Simulation summary

amorphous In-Ga oxide (In:Ga = 2:1), O atom (bonded to 2 In and 2 Ga; 3.35 Å from the defect) at an O vacancy holding one H (charge +1; as H on metal; the missing O was bonded to 4 In; nearest metals In at 2.2 Å, In at 2.2 Å, In at 2.4 Å, In at 2.6 Å and In at 3.6 Å) / r2SCAN meta-GGA (remark: not checked against measurements; a learned potential made the glass; without the cell's charged background, about 0.2 eV higher per unit of positive charge; with the core hole its sign may differ) / initial-state O 1s core-level shift (CLS) from the mean O binding energy in the defect-free film 0.39 eV / initial-state contribution to the O 1s binding energy shift, referenced to the same atom with no defect present 0.00 eV
amorphous In-Ga-Zn oxide (In:Ga:Zn = 2:1:3), O atom (bonded to 1 In and 3 Zn; 3.35 Å from the defect) at an O vacancy with one H 3.6 Å away (charge -1; as H on metal; the missing O was bonded to 1 In, 2 Ga and 1 Zn; the metals nearest to the vacant site are Ga at 1.3 Å, In at 1.7 Å, Zn at 2.7 Å, Ga at 3.1 Å and Zn at 3.3 Å) / r2SCAN meta-GGA (remark: not checked against measurements; a learned potential made the glass; metals trap two of the electrons, and in HSE06 such forms are almost never as stable as charge +1; without the cell's charged background, about 0.2 eV higher per unit of positive charge; with the core hole its sign may differ) / initial-state O 1s core-level shift (CLS) from the mean O binding energy in the defect-free film -0.07 eV / initial-state contribution to the O 1s binding energy shift, referenced to the same atom with no defect present 0.38 eV
amorphous In-Ga mixed oxide with a molar In-to-Ga ratio of 1:2, O atom (bonded to 2 In and 1 Ga; 3.03 Å from the defect) at an O vacancy holding two H (charge 0; as two H on metals; the missing O was bonded to 2 In and 1 Ga; nearest metals Ga at 1.9 Å, Ga at 2.7 Å, In at 2.9 Å, Ga at 3.2 Å and In at 3.3 Å) / r2SCAN meta-GGA (remark: not checked against measurements; a learned potential made the glass; with the core hole its sign may differ) / initial-state O 1s core-level shift (CLS) from the mean O binding energy in the defect-free film -0.55 eV / initial-state contribution to the O 1s binding energy shift, referenced to the same atom with no defect present -0.04 eV
amorphous In-Zn oxide (In:Zn = 2:1), O atom (bonded to 3 In; to 4 In without the defect; 2.35 Å from the defect) at an O vacancy (charge +2; the missing O was bonded to 3 In and 1 Zn; nearest metals In at 2.3 Å, In at 2.5 Å, In at 2.6 Å, In at 2.8 Å and Zn at 2.9 Å) / r2SCAN meta-GGA (remark: not checked against measurements; a learned potential made the glass; includes a lasting rearrangement of the glass; without the cell's charged background, about 0.2 eV higher per unit of positive charge; with the core hole its sign may differ) / initial-state O 1s core-level shift (CLS) from the mean O binding energy in the defect-free film 0.17 eV / initial-state contribution to the O 1s binding energy shift, referenced to the same atom with no defect present -0.36 eV
amorphous phase of In-Ga-Zn-O with 5:1:6 cation stoichiometry, O atom (bonded to 3 In and 1 Zn; 3.38 Å from the defect) at an O vacancy with one H 2.6 Å away (charge -1; as H on metal; the missing O was bonded to 2 In and 2 Zn; the metals nearest to the vacant site are In at 1.6 Å, In at 1.9 Å, Zn at 2.6 Å, Zn at 2.7 Å and Zn at 2.9 Å) / r2SCAN meta-GGA (remark: not checked against measurements; a learned potential made the glass; it may ionize in a larger cell; metals trap two of the electrons, and in HSE06 such forms are almost never as stable as charge +1; without the cell's charged background, about 0.2 eV higher per unit of positive charge; with the core hole its sign may differ) / initial-state O 1s core-level shift (CLS) from the mean O binding energy in the defect-free film -0.26 eV / initial-state contribution to the O 1s binding energy shift, referenced to the same atom with no defect present -0.22 eV
amorphous Ga-Zn oxide (Ga:Zn = 5:1), O atom (bonded to 3 Ga; 3.60 Å from the defect) at an O vacancy with one H 2.1 Å away (charge -1; as H on metal; the missing O was bonded to 3 Ga; the metals nearest to the vacant site are Ga at 1.5 Å, Ga at 1.6 Å, Ga at 2.1 Å, Ga at 3.2 Å and Zn at 3.3 Å) / r2SCAN meta-GGA (remark: not checked against measurements; a learned potential made the glass; metals trap two of the electrons; without the cell's charged background, about 0.2 eV higher per unit of positive charge; with the core hole its sign may differ) / initial-state O 1s core-level shift (CLS) from the mean O binding energy in the defect-free film -0.03 eV / initial-state contribution to the O 1s binding energy shift, referenced to the same atom with no defect present 0.11 eV
amorphous Ga-Zn oxide (Ga:Zn = 1:1), O atom (bonded to 3 Ga and 1 Zn; to 2 Ga and 1 Zn without the defect; 2.85 Å from the defect) at an O vacancy (charge 0; the missing O was bonded to 2 Ga and 1 Zn; nearest metals Ga at 1.5 Å, Ga at 1.6 Å, Zn at 2.3 Å, Zn at 3.3 Å and Ga at 3.6 Å) / r2SCAN meta-GGA (remark: not checked against measurements; a learned potential made the glass; with the core hole its sign may differ) / initial-state O 1s core-level shift (CLS) from the mean O binding energy in the defect-free film 0.55 eV / initial-state contribution to the O 1s binding energy shift, referenced to the same atom with no defect present 0.04 eV
amorphous Ga-Zn mixed oxide with a molar Ga-to-Zn ratio of 2:1, O atom (bonded to 1 Ga and 2 Zn; 2.41 Å from the defect) at interstitial H (charge -1; as H on metal; nearest metals Zn at 1.6 Å, Zn at 1.7 Å, Zn at 2.8 Å, Ga at 3.0 Å and Zn at 3.1 Å) / r2SCAN meta-GGA (remark: not checked against measurements; a learned potential made the glass; usually not the lowest form at this charge; without the cell's charged background, about 0.2 eV higher per unit of positive charge; with the core hole its sign may differ) / initial-state O 1s core-level shift (CLS) from the mean O binding energy in the defect-free film -0.26 eV / initial-state contribution to the O 1s binding energy shift, referenced to the same atom with no defect present -0.25 eV
amorphous phase of In-Ga-Zn-O with 1:4:1 cation stoichiometry, O atom (neighbours Ga at 1.84 Å (which has 4 O), Ga at 1.87 Å (4 O), Ga at 2.04 Å (6 O)), sample 3, generated by quenching, no defect introduced / r2SCAN meta-GGA (remark: not checked against measurements; a learned potential made the glass) / initial-state O 1s core-level shift (CLS) from the mean O binding energy in the defect-free film -0.09 eV
amorphous phase of In-Ga-Zn-O with 1:2:1 cation stoichiometry, O atom (bonded to 1 In and 2 Ga; 2.98 Å from the defect) at an O vacancy (charge +2; the missing O was bonded to 2 In, 1 Ga and 1 Zn; nearest metals Ga at 2.1 Å, In at 2.3 Å, Zn at 2.6 Å, In at 3.1 Å and Zn at 3.3 Å) / r2SCAN meta-GGA (remark: not checked against measurements; a learned potential made the glass; without the cell's charged background, about 0.2 eV higher per unit of positive charge; with the core hole its sign may differ) / initial-state O 1s core-level shift (CLS) from the mean O binding energy in the defect-free film 0.02 eV / initial-state contribution to the O 1s binding energy shift, referenced to the same atom with no defect present -0.18 eV
amorphous InGaZnO4 (cooled at 270 K/ps), O atom (bonded to 2 In and 1 Ga; 3.28 Å from the defect) at an O vacancy with one H 4.0 Å away (charge -1; as H on metal; the missing O was bonded to 2 In and 1 Ga; the metals nearest to the vacant site are Zn at 1.7 Å, In at 2.0 Å, In at 2.5 Å, Zn at 3.0 Å and Ga at 3.5 Å) / r2SCAN meta-GGA (remark: not checked against measurements; a learned potential made the glass; it may ionize in a larger cell; metals trap two of the electrons, and in HSE06 such forms are almost never as stable as charge +1; without the cell's charged background, about 0.2 eV higher per unit of positive charge; with the core hole its sign may differ) / initial-state O 1s core-level shift (CLS) from the mean O binding energy in the defect-free film 0.13 eV / initial-state contribution to the O 1s binding energy shift, referenced to the same atom with no defect present 0.06 eV
amorphous In-Ga mixed oxide with a molar In-to-Ga ratio of 1:5, O atom (bonded to 3 Ga; 2.59 Å from the defect) at an O vacancy holding one H (charge -1; as H on metal; the missing O was bonded to 3 Ga; nearest metals Ga at 1.4 Å, Ga at 1.9 Å, Ga at 2.0 Å, Ga at 3.2 Å and Ga at 3.5 Å) / r2SCAN meta-GGA (remark: not checked against measurements; a learned potential made the glass; metals trap two of the electrons, and in HSE06 such forms are almost never as stable as charge +1; without the cell's charged background, about 0.2 eV higher per unit of positive charge; with the core hole its sign may differ) / initial-state O 1s core-level shift (CLS) from the mean O binding energy in the defect-free film 0.50 eV / initial-state contribution to the O 1s binding energy shift, referenced to the same atom with no defect present -0.02 eV